Simulation summary

| Compound | Symmetry | System | Method | Result | observed |
|---|---|---|---|---|---|
| SrPbSn₂O₆ | P4/mmm, tetragonal | - | PBE+U | effective mass of electrons 0.19 m_e | - |
| Cd2FeClBr5 | P3m1 | - | LDA | magnetization M 0.44 μB per atom | - |
| pyrophanite (MnTiO3) | R-3 | - | HSE03 | computed min. direct gap 3.174 eV; highest spin moment of any atom 4.517 μ_B | ordered moment = 4.55 μB (I, for Mn, neutron diffraction) |
| TaVSe₅ | I4mm, tetragonal | under 3 GPa | PBE | mean atomic volume 34.9 Å³ per atom | - |